Crystal  System  Theory  Remark  Isotropic hyperfine parameter a for ²⁷Al [MHz]  ²⁷Al anisotropic hyperfine constant b (A∥ = a + 2b) [MHz]
wurtzite AlN  complex formed by Hf replacing Al and S replacing N, charge 0, spin 1, about C3v symmetry, nucleus: Al with 4 N at 1.84 to 1.91 Å, 3.2 Å from the atom with the most spin, mean of 6 alike  r2SCAN on HSE06 geometries  the isotropic part lacks core polarization  2.97  -0.61
sapphire (Al2O3)  complex formed by Ga replacing Al and an O vacancy defect, charge +1, spin 1/2, about C1 symmetry, nucleus: Al with 5 O at 1.83 to 1.94 Å, 3.3 Å from the atom with the most spin  DD-PBE0 on HSE06 geometries  this charge is never the stable one; the isotropic part lacks core polarization  66.5  8.27